Computed values

crystal; symmetry; system; theory; remark; ¹⁹⁷Au isotropic hyperfine coupling constant [MHz]; gold-197 anisotropic hf parameter b (A∥ = a + 2b) [MHz]
zinc-blende Si0.5Ge0.5; -; gold-for-silicon substitution, an ordered alloy, charge 0, spin 1/2, about Cs symmetry, nucleus: Au with 4 Ge at 2.43 to 2.51 Å, part of the defect, 2.5 Å from the atom with the most spin; HSE06; "transition-metal guests' couplings missed their lab check; not the lowest state that a search found; the ground state is unsure; sensitive to the k-mesh; rough, as it's sensitive to the k-mesh; the orbital term is left out, and may be large"; -38.5; -17.6
HfZrO4; Pc; Au on Hf's site, polar orthorhombic phase, Hf and Zr in alternate (001) planes, charge -2, spin 1/2, about C1 symmetry, nucleus: Au with 4 O at 2.09 to 2.24 Å, part of the defect and with the most spin; DD-PBE0 on HSE06 geometries; "transition-metal guests' couplings missed their lab check; the orbital term is left out, and may be large"; -190; -25.6